Calculated properties

[DFT-r2SCAN] InAu4Sr (F-43m), K_Sr center, K doping level: 12.5%: a-axis length = 8.005 Å, average bond length at the dopant site (16 nearest neighbors) = 3.342 Å, change in average atomic volume = 0.050 %
[DFT-r2SCAN] Ru2YbSi2 (I4/mmm) (remark: doubtful): a-axis length = 4.163 Å, c = 9.538 Å
[DFT-r2SCAN] Ca2ZnNAs (P4/mmm), P substituting for As, 12.5% P: a-axis length = 4.863 Å, c = 3.894 Å, average bond length at the dopant site (12 nearest neighbors) = 3.214 Å, change in average atomic volume = -0.390 %
[DFT-r2SCAN] Nb3TiC2N2 (I4/mmm): a-axis length = 4.410 Å, c = 8.814 Å
[DFT-PBEsol] AlCoIr2, (11-20)-oriented film, approximately 8 Å thick: a-axis length = 4.694 Å, b-axis length = 8.232 Å, average nearest-neighbor distance ⟨dNN⟩ = 2.455 Å, z_max − z_min of the atomic positions = 7.035 Å
[DFT-r2SCAN] LaGa2Ge2 (P-3m1): a-axis length = 4.400 Å, c = 6.803 Å, mass per unit volume = 6.168 g/cm^3, average nearest-neighbor distance ⟨dNN⟩ = 2.666 Å, average distance between Ge and its 4 nearest neighbours = 2.579 Å
[DFT-r2SCAN] Ga4CuPt3Ca2 (P-4m2): a-axis length = 4.192 Å, c = 10.53 Å
[DFT-r2SCAN] Al5Ag2Sr (Immm): a-axis length = 4.177 Å, b-axis length = 7.500 Å, c = 10.12 Å
[DFT-r2SCAN] Sn4Ge2S3Te3 (Pm), Sb_Te center (next to 6 Sn), 1/6 substitution: a-axis length = 7.160 Å, b-axis length = 4.143 Å, c = 11.10 Å, average bond length at the dopant site (6 nearest neighbors) = 3.071 Å, change in average atomic volume = -1.936 %
[DFT-PBEsol] Cu3ZnF8 (Cm), Sb substituting for Cu (site 2 of 3), 1 in 9: a-axis length = 13.19 Å, b-axis length = 3.900 Å, c = 6.612 Å, average bond length at the dopant site (5 nearest neighbors) = 2.143 Å, change in average atomic volume = 1.537 %
[DFT-r2SCAN] Ga8P7As (R3), Ge_P center (site 3 of 3), 1/14 substitution: a-axis length = 9.552 Å, c = 11.59 Å, average bond length at the dopant site (4 nearest neighbors) = 2.462 Å, change in average atomic volume = 0.409 %
[DFT-r2SCAN] Sc2N (P63mc): a-axis length = 3.226 Å, c = 10.70 Å, mass per unit volume = 3.580 g/cm^3, average nearest-neighbor distance ⟨dNN⟩ = 2.218 Å, minimum interatomic distance = 2.204 Å
[DFT-HSE06] Al5P3Sb2 (Imm2): a-axis length = 4.059 Å, b-axis length = 20.29 Å, c = 5.746 Å, mass per unit volume = 3.308 g/cm^3, average nearest-neighbor distance ⟨dNN⟩ = 2.433 Å, minimum interatomic distance = 2.384 Å
[DFT-PBEsol] Hg2NaRbBr6 (R-3), In_Hg center, 1/8 substitution: a-axis length = 7.176 Å, c = 24.77 Å, average bond length at the dopant site (6 nearest neighbors) = 2.706 Å, change in average atomic volume = 1.380 %
[DFT-r2SCAN] YSi2 (P6/mmm), Li_Si center, Li doping level: 6.25%: a-axis length = 4.078 Å, c = 3.977 Å, change in average atomic volume = -0.172 %
[DFT-r2SCAN] CaLaY2Ru (P4/mmm): a-axis length = 5.513 Å, c = 5.541 Å
[DFT-r2SCAN] NiP2 (Pnnm), Ag substituting for Ni, 25% Ag: a-axis length = 4.456 Å, b-axis length = 5.588 Å, c = 3.573 Å, average bond length at the dopant site (6 nearest neighbors) = 2.463 Å, change in average atomic volume = 8.090 %
[DFT-HSE06] SnS2 (Fd-3m), Ge substituting for Sn, 1 in 16: a-axis length = 10.39 Å, average bond length at the dopant site (6 nearest neighbors) = 2.430 Å, change in average atomic volume = -1.091 %
[DFT-r2SCAN] NiRu2PtGe4 (Pm): a-axis length = 5.641 Å, b-axis length = 3.254 Å, c = 6.490 Å, angle β between the conventional lattice vectors a and c = 90.08 deg
[DFT-r2SCAN] MoNb5C3N3 (P3m1): a-axis length = 3.003 Å, c = 16.52 Å
[DFT-r2SCAN] anticotunnite Mg2Si, Cu_Mg center (12-fold site), 1/16 substitution: a-axis length = 6.960 Å, b-axis length = 4.130 Å, c = 7.925 Å, average bond length at the dopant site (12 nearest neighbors) = 2.924 Å, change in average atomic volume = -2.916 %
[DFT-r2SCAN] MnAg7 (P-1): a-axis length = 2.929 Å, b-axis length = 5.013 Å, c = 9.930 Å, mass per unit volume = 9.820 g/cm^3, average nearest-neighbor distance ⟨dNN⟩ = 2.860 Å, average distance between Mn and its 12 nearest neighbours = 2.873 Å
[DFT-r2SCAN] AlGa7P7As (Cm), Ge_P center (site 1 of 7), 1/14 substitution: a-axis length = 25.62 Å, b-axis length = 3.890 Å, c = 6.688 Å, average bond length at the dopant site (4 nearest neighbors) = 2.422 Å, change in average atomic volume = 0.833 %
[DFT-r2SCAN] SnInAu (P42/mmc), Mg_Sn center, 1/8 substitution: a-axis length = 4.672 Å, c = 6.616 Å, average bond length at the dopant site (4 nearest neighbors) = 2.820 Å, change in average atomic volume = -1.452 %